Simulation summary

Al₂Mg₃Pd₄ (P3̄m1, No. 164), (0001) surface, 8.4 Å film by DFT-PBEsol => vacuum work function 3.29 eV
TiTe (titanium(II) telluride) (P4/nmm, No. 129), neutral Ti on the Te site (Ti_Te), 32-atom cell, Ti-rich by DFT (r2SCAN) (remark: doubtful: it includes the strain energy of another functional's geometry) => E_form 1.16 eV
BaCu₂Ge₆Sr (Amm2, No. 38) by DFT-PBEsol => mean atomic volume 20.0 Å^3/atom
Se₄VZr (P2/m, No. 10), ultrathin sheet, 1 layer by DFT (LDA) => magnetic moment 0.18 Bohr magnetons per atom
TaMoS2Te2 (Pm), neutral H interstitial, 24-atom cell, from the pure elements by PET-OMAD-S (machine-learned potential) (remark: doubtful: it includes the strain energy of another functional's geometry) => E_form -0.26 eV
AgCsSe₃U (Cmcm, No. 63) by PBEsol+SOC => density of states within about 0.4 eV of the Fermi energy 0.839 states/eV per atom, highest spin magnetic moment among all atomic sites 1.651 μB, largest magnitude of the atomic orbital moment μ_L 2.645 μB
IrPd₃Pt₄ (I4/mmm, No. 139) by DFT-PBEsol (remark: without LO-TO splitting) => ω_max(Γ) 217 1/cm
Ag₅Al₃ (R3m, No. 160), (112̄0) surface, 4.4 Å film by DFT (r2SCAN) => density of states within about 0.2 eV of the Fermi energy 0.470 states/eV per atom
P (elemental phosphorus) (Amm2, No. 38) by HSE06+D3(BJ) => theoretical largest energy gap near the Fermi level 1.524 eV, theoretical HOMO-LUMO gap 1.524 eV [expt.: P (black phosphorus): band gap 0.3 eV (multilayer)]
AgBa₂Ge₃Zn₄ (P4̄m2, No. 115), neutral Zn vacancy (V_Zn) (site 2 of 3), 40-atom cell by r2SCAN+SOC => density of states within about 0.4 eV of the Fermi energy 0.334 states/eV per atom
O₂Sc₄Sn₃Y₂ (I4/mmm, No. 139), (101) surface, 4.3 Å film by DFT (r2SCAN) => surface energy per unit area 1.19 J m-2
BaCaGe₂Rh₂ (P4mm, No. 99), neutral Rh on the Ge site (Rh_Ge) (site 1 of 2), 24-atom cell by hybrid DFT (HSE06) => density of states within about 0.4 eV of the Fermi energy 0.401 states/eV per atom
Ni₁₀Sn₃ (P6₃/m, No. 176), In substitutional on Sn (In_Sn), 1 in 6 by DFT (r2SCAN) => substitution energy E_sub 0.26 eV
BiBr₅Sr₄ (C2/m, No. 12), (100) surface, 9.2 Å film by HISS+SOC => theoretical energy gap 2.00 eV
CaLaPt4Sn2 (P-6m2), Cd substituting for Sn, 1 in 8 by BEEF-vdW (remark: doubtful: it includes the strain energy of another functional's geometry) => substitution energy E_sub 0.46 eV
Ag3Cu7 (R-3m) by PET-OMAD-S (machine-learned potential) => compression modulus 139 GPa